According to PBEsol, Co4Ni4N (Pmm2) (2/2 superlattice) has an average volume per atom of 10 Å^3/atom. At the HSE06 level, Ir2SnPb (P-6m2) shows a calculated VBM–CBM gap of 0.0 eV. At the rVV10 level, a two-dimensional crystal of nickel dioxide (parallel-stacked bilayer, O on top of Ni) shows an electron affinity (EA) of 7.2 eV. At the PET-OMat-S (machine-learned potential) level, CaLaCu2Ge4 (Amm2) shows a Voigt–Reuss–Hill shear modulus of 35.00 GPa, an aggregate Young's modulus Y (VRH) of 90.38 GPa, a Γ-point frequency of the computational cell's topmost phonon branch of 246.4 cm^-1, a Poisson's ratio (Voigt–Reuss–Hill average) of 0.291, a longitudinal acoustic velocity (polycrystalline average) of 4.385 km/s and a shear sound speed (polycrystalline) of 2.381 km/s.